La on Si's site with added H near the interface of nitrided SiO2 on the polar faces of 4H-SiC, 2.9 Å into the 4H-SiC from interface 1 (4H-SiC Si face (0001), SiO2 nitrided) by TASK (remark: one site in one model; shallow levels aren't counted) -> stable charge state at the VBM of 4H-SiC 1 e, stable charge state at the CBM of 4H-SiC -1 e